Calculated properties

r2SCAN meta-GGA gives Pr$_{3}$SbSe$_{3}$ (R3c) (elements: metals) (remark: another defect is cheaper) an energy of the cheapest swap of two unlike atoms of 6.14 eV.
r2SCAN meta-GGA predicts that Ca2Al2Ge2Te (P63mc) (elements: metals) has an energy of the cheapest swap of two unlike atoms of 2.13 eV.
r2SCAN meta-GGA predicts that FeCo$_{4}$Al (C2/m) has an energy of the cheapest swap of two unlike atoms of -0.05 eV.
HSE06 hybrid DFT gives RaAg$_{2}$SiS$_{4}$ (I$\bar{4}$2m) (elements: metals) (remark: another defect is cheaper) an energy of the cheapest swap of two unlike atoms of 2.69 eV.
DFT-LDA gives LaNi$_{5}$ (P6/mmm) (elements: metals) (remark: another defect is cheaper) an energy of the cheapest swap of two unlike atoms of 4.59 eV.
r2SCAN meta-GGA predicts that Ca2Ni7 (R-3m) (elements: metals) has an energy of the cheapest swap of two unlike atoms of 2.45 eV.
r2SCAN+rVV10 predicts that CuNbSe$_{2}$ (P6$_{3}$mc) (elements: metals) has an energy of the cheapest swap of two unlike atoms of 4.43 eV.
r2SCAN meta-GGA gives Mn$_{3}$VON$_{3}$ (R3m) (elements: metals) an energy of the cheapest swap of two unlike atoms of 0.93 eV.
r2SCAN meta-GGA predicts that FeCo3Ga4 (P4/mmm) has an energy of the cheapest swap of two unlike atoms of 0.27 eV.
r2SCAN meta-GGA predicts that Co$_{5}$Al$_{4}$Si (P4/mmm) has an energy of the cheapest swap of two unlike atoms of -0.24 eV.
r2SCAN meta-GGA gives La$_{3}$Rh$_{3}$Si$_{2}$ (Pnma) an energy of the cheapest swap of two unlike atoms of 1.38 eV.
r2SCAN meta-GGA gives RbAgZrSeS$_{2}$ (Cmcm) an energy of the cheapest swap of two unlike atoms of 0.74 eV.
r2SCAN+rVV10 gives TlScS$_{2}$ (R$\bar{3}$m) (elements: metals) an energy of the cheapest swap of two unlike atoms of 3.83 eV.
r2SCAN+rVV10 gives Sr$_{2}$Cd$_{2}$Bi$_{3}$ (C2/m) an energy of the cheapest swap of two unlike atoms of 1.66 eV.
r2SCAN meta-GGA predicts that AcAl$_{3}$ (Cmcm) (elements: metals) has an energy of the cheapest swap of two unlike atoms of 3.82 eV.
r2SCAN meta-GGA predicts that Sr$_{2}$InN (Cmcm) (elements: metals) has an energy of the cheapest swap of two unlike atoms of 0.73 eV.